At the harmonic transition-state theory on optB88-vdW//rev-vdW-DF2 level, the reaction Ir(C2H4)2(acac)* → Ir(C2H4)2* + acac* on Ir(211) precovered with 7.7 O per nm² (1.82 nm² cell, acac: acetylacetonate) (remark: the same calculation in rev-vdW-DF2 missed its lab check on clean surfaces' barriers; the barrier may be too high, as the path starts above the reactants' lowest state; only an estimate, as no saddle converged; may be too fast, as any rise to the separated fragments isn't counted) shows a log10 k_fwd (s⁻¹) at 200 °C of -6.5, a log10 k_fwd (s⁻¹) at 300 °C of -3.1, a log10 k_fwd (s⁻¹) at 400 °C of -0.8 and a log10 of the reactive uptake coefficient at 300 °C, excluding site blocking by the layer of -1.5.
According to harmonic transition-state theory on optB88-vdW//rev-vdW-DF2, the decomposition of Ni(CH₂CHCH₂)₂* into Ni(CH₂CHCH₂)(CH₂CHCH)* and H* over Ni/Si-terminated NiSi(010) (lattice constants ordered b < a < c) (remark: the same calculation in rev-vdW-DF2 missed its lab check on barriers) has a log10 k_fwd (s⁻¹) at 200 °C of 3.7, a log10 k_fwd (s⁻¹) at 300 °C of 5.4, a log10 k_fwd (s⁻¹) at 400 °C of 6.7, a log₁₀(k_−1/s⁻¹), reverse step, per site with θ = 1 for each reacting adsorbate, T = 300 °C of 3.1 and a log10 of the reactive sticking coefficient at 300 °C of 0.0.
According to harmonic transition-state theory on rev-vdW-DF2, the surface reaction cyclo[CH(SiI₃)CHCHCHCH]* → (Cp)* + SiI₃* on ZrSi₂(021) (Si-terminated, lattice axes ordered c < a < b) (remark: this method missed its lab check on barriers) has a log10 k_fwd (s⁻¹) at 200 °C of 3.6, a log10 k_fwd (s⁻¹) at 300 °C of 5.5, a log10 k_fwd (s⁻¹) at 400 °C of 6.8, a log₁₀(k_−1/s⁻¹), reverse step, per site with θ = 1 for each reacting adsorbate, T = 300 °C of -1.7 and a log10 of the reactive sticking coefficient at 300 °C of -0.2.
According to harmonic transition-state theory on optB88-vdW//rev-vdW-DF2, SiClN(CH₃)₂* → N(CH₃)₂* + SiCl* on Si/Ti-terminated Ti₅Si₃(0001) (remark: the same calculation in rev-vdW-DF2 missed its lab check on barriers; the program warned about an electronic state) has a log10 k_fwd (s⁻¹) at 200 °C of 1.2, a log10 k_fwd (s⁻¹) at 300 °C of 3.5, a log10 k_fwd (s⁻¹) at 400 °C of 5.0 and a log₁₀(k_−1/s⁻¹), reverse step, per site with θ = 1 for each reacting adsorbate, T = 300 °C of 5.3.
At the harmonic transition-state theory on rev-vdW-DF2 level, the reaction Hf(NH3)I* → Hf(NH2)(HI)* on Hf/N-terminated HfN(100) (remark: this method missed its lab check on barriers; probably too high; only an estimate, as no saddle converged; a reactant or product has no intact minimum) shows a log10 k_fwd (s⁻¹) at 200 °C of 4.4, a log10 k_fwd (s⁻¹) at 300 °C of 5.8 and a log10 k_fwd (s⁻¹) at 400 °C of 6.8.
According to harmonic transition-state theory on RPBE//rev-vdW-DF2, the reaction Ru(dmpd)2* → Ru(dmpd)* + dmpd* on Ru(10-15) precovered with 5.9 O per nm² (1.69 nm² cell, dmpd: 2,4-dimethylpentadienyl) (remark: the layer rearranges into a higher form than its reference, and a lower one may exist; the search may have missed a lower arrangement of the layer; only an estimate, as no saddle converged; may be too fast, as any rise to the separated fragments isn't counted; DFT didn't follow the whole path; the reactant is unbound in this method, so this means little) has a log10 k_fwd (s⁻¹) at 200 °C of 13.0, a log10 k_fwd (s⁻¹) at 300 °C of 13.1 and a log10 k_fwd (s⁻¹) at 400 °C of 13.1.
At the harmonic transition-state theory on rev-vdW-DF2 level, NH₃* + F* -> NH₂* + HF* on Al/Ru-terminated RuAl (110) (remark: this method missed its lab check on barriers) shows a log10 of the forward rate constant in site⁻¹ s⁻¹ at 200 °C and unit coverages of -0.9, a log10 of the forward rate constant in site⁻¹ s⁻¹ at 300 °C and unit coverages of 1.3, a log10 of the forward rate constant in site⁻¹ s⁻¹ at 400 °C and unit coverages of 2.8 and a log₁₀(k_−1/s⁻¹), reverse step, per site with θ = 1 for each reacting adsorbate, T = 300 °C of 9.8.
At the harmonic transition-state theory on RPBE//rev-vdW-DF2 level, the reaction Al(N(CH3)2)(EtCp)* → Al(N(CH3)2)* + (EtCp)* on Al-terminated NiAl(100) (remark: an adsorbate's ring lies on the surface, and has nearly left its metal; the barrier may be far too high, as the top wasn't joined to the reactant; no saddle, as the path falls straight to the products) shows a log10 k_fwd (s⁻¹) at 200 °C of 9.4, a log10 k_fwd (s⁻¹) at 300 °C of 10.3 and a log10 k_fwd (s⁻¹) at 400 °C of 10.9.
According to harmonic transition-state theory on optB88-vdW//rev-vdW-DF2, bond cleavage in SiH₂Cl₂* giving SiHCl₂* + H* on Si-terminated C54-TiSi₂(111) after preadsorption of 15.4 F atoms nm⁻² (1.36 nm² cell) (remark: the same calculation in rev-vdW-DF2 missed its lab check on clean surfaces' barriers; the surface itself rearranges; the layer rearranges into a lower form than its reference; the layer has a lower arrangement that the search missed; counts from the reactant's rearranged layer; may include a further rebuilding of the surface; may be too fast, as any rise to the separated fragments isn't counted) has a log10 k_fwd (s⁻¹) at 200 °C of -3.5, a log10 k_fwd (s⁻¹) at 300 °C of -0.8 and a log10 k_fwd (s⁻¹) at 400 °C of 1.1.
According to harmonic transition-state theory on optB88-vdW//rev-vdW-DF2, the reaction (Cp)* → cyclo[CCHCHCHCH]* + H* on Si-terminated PtSi(011) (axes b < a < c) precovered with 15.8 Si per nm² (1.58 nm² cell) (remark: the same calculation in rev-vdW-DF2 missed its lab check on clean surfaces' barriers; the surface itself rearranges; the layer rearranges into a higher form than its reference, and a lower one may exist; an adsorbed state may be short-lived; the search may have missed a lower arrangement of the layer) has a log10 k_fwd (s⁻¹) at 200 °C of 1.4, a log10 k_fwd (s⁻¹) at 300 °C of 3.8 and a log10 k_fwd (s⁻¹) at 400 °C of 5.6.
At the harmonic transition-state theory on r2SCAN+rVV10//rev-vdW-DF2 level, the reaction Mo((CH3)3CN)2(CH3NCH2)(N(CH3)2)* → Mo((CH3)3CN)2(N(CH3)2)* + CH3NCH2* on Si-terminated Mo5Si3(110) (remark: the same calculation in rev-vdW-DF2 missed its lab check on barriers; the barrier may be too low, as DFT didn't follow the whole path) shows a log10 k_fwd (s⁻¹) at 200 °C of 10.3, a log10 k_fwd (s⁻¹) at 300 °C of 10.7, a log10 k_fwd (s⁻¹) at 400 °C of 11.0 and a log₁₀(k_−1/s⁻¹), reverse step, per site with θ = 1 for each reacting adsorbate, T = 300 °C of -3.9.
According to harmonic transition-state theory on r2SCAN+rVV10//rev-vdW-DF2, the surface reaction NH₃* → NH₂* + H* over Mo(110) in the presence of 1.7 adsorbed acac groups per nm² (1.75 nm² cell, acac: acetylacetonate) (remark: the same calculation in rev-vdW-DF2 missed its lab check on clean surfaces' barriers; the search may have missed a lower arrangement of the layer) has a log10 k_fwd (s⁻¹) at 200 °C of 6.1, a log10 k_fwd (s⁻¹) at 300 °C of 7.2, a log10 k_fwd (s⁻¹) at 400 °C of 8.0 and a log₁₀(k_−1/s⁻¹), reverse step, per site with θ = 1 for each reacting adsorbate, T = 300 °C of -2.8.
At the harmonic transition-state theory on optB88-vdW//rev-vdW-DF2 level, the reaction Rh(EtCp)(cod)* → Rh(cod)* + (EtCp)* on Rh(100) (cod: 1,5-cyclooctadiene) (remark: the same calculation in rev-vdW-DF2 missed its lab check on barriers; an adsorbed state has a lower form, perhaps behind a barrier; only an estimate, as no saddle converged) shows a log10 k_fwd (s⁻¹) at 200 °C of 9.1, a log10 k_fwd (s⁻¹) at 300 °C of 9.6 and a log10 k_fwd (s⁻¹) at 400 °C of 10.0.
At the harmonic transition-state theory on r2SCAN+rVV10//rev-vdW-DF2 level, the elementary step C₂H₅* + * → C₂H₄* + H* on Ni₂Al₃(10-11) with Al termination (remark: the same calculation in rev-vdW-DF2 missed its lab check on barriers) shows a log10 k_fwd (s⁻¹) at 200 °C of -0.2, a log10 k_fwd (s⁻¹) at 300 °C of 2.1, a log10 k_fwd (s⁻¹) at 400 °C of 3.7 and a log₁₀(k_−1/s⁻¹), reverse step, per site with θ = 1 for each reacting adsorbate, T = 300 °C of 0.0.
According to harmonic transition-state theory on rev-vdW-DF2, the reaction Ta(HF)(NH)* → Ta(NH)* + HF* on N-terminated ε-TaN(10-11) (remark: this method missed its lab check on barriers; freeing the products takes more than this barrier; a reactant or product has no intact minimum; further bonds break past the saddle) has a log10 k_fwd (s⁻¹) at 200 °C of 11.4, a log10 k_fwd (s⁻¹) at 300 °C of 11.6 and a log10 k_fwd (s⁻¹) at 400 °C of 11.8.
At the harmonic transition-state theory on optB88-vdW//rev-vdW-DF2 level, the reaction MoOCl3* → MoOCl2* + Cl* on Si-terminated Mo3Si(110) precovered with 17.7 Si per nm² (1.35 nm² cell) (remark: the same calculation in rev-vdW-DF2 missed its lab check on clean surfaces' barriers; the surface itself rearranges; an adsorbed state may be short-lived; the layer rearranges into a higher form than its reference, and a lower one may exist; the search may have missed a lower arrangement of the layer; only an estimate, as no saddle converged) shows a log10 k_fwd (s⁻¹) at 200 °C of 12.1, a log10 k_fwd (s⁻¹) at 300 °C of 12.1 and a log10 k_fwd (s⁻¹) at 400 °C of 12.1.
At the harmonic transition-state theory on rev-vdW-DF2 level, the dissociation of adsorbed SiFI₃ into adsorbed SiI₃ and F on the Co/Si-terminated CoSi₂(110) surface (remark: this method missed its lab check on barriers; the path may rise further; only an estimate, as no saddle converged; further bonds break past the saddle) shows a log10 k_fwd (s⁻¹) at 200 °C of 12.1, a log10 k_fwd (s⁻¹) at 300 °C of 12.1, a log10 k_fwd (s⁻¹) at 400 °C of 12.1, a log₁₀(k_−1/s⁻¹), reverse step, per site with θ = 1 for each reacting adsorbate, T = 300 °C of 3.9 and a log10 of the reactive sticking coefficient at 300 °C of 0.0.
According to harmonic transition-state theory on r2SCAN+rVV10//rev-vdW-DF2, the elementary step SiH₃SiH₂(ad) → SiH₃(ad) + SiH₂(ad) on HfSi(210) terminated by Si atoms (axis order b < c < a) (remark: the same calculation in rev-vdW-DF2 missed its lab check on barriers; an adsorbate has partly split) has a log10 k_fwd (s⁻¹) at 200 °C of 3.7, a log10 k_fwd (s⁻¹) at 300 °C of 5.4 and a log10 k_fwd (s⁻¹) at 400 °C of 6.5.
According to harmonic transition-state theory on r2SCAN+rVV10//rev-vdW-DF2, the elementary reaction AlH₃F(ads) + ZrF₃(ads) → ZrHF₃(ads) + AlH₂F(ads) on the Al-terminated (110) surface of ZrAl₃ (D0_23) (remark: the same calculation in rev-vdW-DF2 missed its lab check on barriers) has a log10 of the forward rate constant in site⁻¹ s⁻¹ at 200 °C and unit coverages of 10.6, a log10 of the forward rate constant in site⁻¹ s⁻¹ at 300 °C and unit coverages of 11.1, a log10 of the forward rate constant in site⁻¹ s⁻¹ at 400 °C and unit coverages of 11.4 and a log₁₀(k_−1/s⁻¹), reverse step, per site with θ = 1 for each reacting adsorbate, T = 300 °C of 3.9.
At the harmonic transition-state theory on RPBE//rev-vdW-DF2 level, Si₂Cl₆ decomposition (Si₂Cl₆* → 2 SiCl₃*) on Si-terminated NiSi₂(111) predosed with 5.2 CO per nm² (1.15 nm² cell) (remark: only an estimate, as no saddle converged; may be too fast, as any rise to the separated fragments isn't counted; the reactant is unbound in this method, so this means little) shows a log10 k_fwd (s⁻¹) at 200 °C of -7.1, a log10 k_fwd (s⁻¹) at 300 °C of -3.7 and a log10 k_fwd (s⁻¹) at 400 °C of -1.4.
At the harmonic transition-state theory on RPBE//rev-vdW-DF2 level, the reaction Al(Cp)* → Al* + (Cp)* on Al/Cu-terminated η2-CuAl(001) (axes b < c < a) (remark: only an estimate, as no saddle converged) shows a log10 k_fwd (s⁻¹) at 200 °C of 7.4, a log10 k_fwd (s⁻¹) at 300 °C of 8.1, a log10 k_fwd (s⁻¹) at 400 °C of 8.6, a log₁₀(k_−1/s⁻¹), reverse step, per site with θ = 1 for each reacting adsorbate, T = 300 °C of 8.7 and a log10 of the reactive sticking coefficient at 300 °C of -0.9.
At the harmonic transition-state theory on rev-vdW-DF2 level, the Al(C₂H₅)₃* → Al(C₂H₅)₂* + C₂H₅* step on Al-terminated Al₃Ta(110) already holding 5.0 C₂H₅* per nm² (1.4 nm² cell) (remark: this method missed its lab check on clean surfaces' barriers; it may split as it lands; the layer rearranges into a higher form than its reference, and a lower one may exist; no saddle, and the path may rise further; may be too fast, as any rise to the separated fragments isn't counted) shows a log10 k_fwd (s⁻¹) at 200 °C of -11.9, a log10 k_fwd (s⁻¹) at 300 °C of -8.4 and a log10 k_fwd (s⁻¹) at 400 °C of -5.9.
According to harmonic transition-state theory on RPBE//rev-vdW-DF2, the reaction MoH2Cp2* → MoH2(Cp)* + (Cp)* on Si-terminated tetragonal MoSi2(112) precovered with 3.0 (Cp) per nm² (1.65 nm² cell) (remark: the saddle has no imaginary mode on a rigid slab; the search may have missed a lower arrangement of the layer; a lower path may have been missed; DFT didn't follow the whole path; may be too fast, as any rise to the separated fragments isn't counted; the reactant is unbound in this method, so this means little) has a log10 k_fwd (s⁻¹) at 200 °C of -3.9, a log10 k_fwd (s⁻¹) at 300 °C of -0.8 and a log10 k_fwd (s⁻¹) at 400 °C of 1.5.
According to harmonic transition-state theory on RPBE//rev-vdW-DF2, the reaction Al(Me-amd)I2* → AlI2* + Me-amd* on Al/Cu-terminated θ-CuAl2(101) (Me-amd: N,N'-dimethylacetamidinate) has a log10 k_fwd (s⁻¹) at 200 °C of 9.2, a log10 k_fwd (s⁻¹) at 300 °C of 9.8, a log10 k_fwd (s⁻¹) at 400 °C of 10.3 and a log10 of the reactive sticking coefficient at 300 °C of -9.8.
According to harmonic transition-state theory on RPBE//rev-vdW-DF2, the reaction SiH3CH3* → CH3* + SiH3* on Si-terminated TaSi2(10-12) precovered with 7.9 CH3O per nm² (1.53 nm² cell) (remark: the surface itself rearranges; the layer rearranges into a lower form than its reference; an adsorbed state may be short-lived; it may split as it lands; the layer has a lower arrangement that the search missed; the barrier may be too high, as the path starts above the reactants' lowest state; counts from the reactant's rearranged layer; the top may be too high, as its layer is in a higher form than the reactant's; the search may have missed a lower arrangement of the layer; may include a further rebuilding of the surface; the reactant is unbound in this method, so this means little) has a log10 k_fwd (s⁻¹) at 200 °C of -43.4, a log10 k_fwd (s⁻¹) at 300 °C of -34.0 and a log10 k_fwd (s⁻¹) at 400 °C of -27.5.